Formula  Symmetry  Theory  Result
trigonal C$_{5}$SiV$_{4}$W$_{2}$  P3m1  r²SCAN+SOC  near-Fermi-level density of states (DOS, window half-width ≈ 0.4 eV) 0.608 states/eV per atom
tetragonal AgAuTi$_{4}$Zr$_{6}$  I4/mmm  DFT-HSE06  calculated energy gap 0.00 eV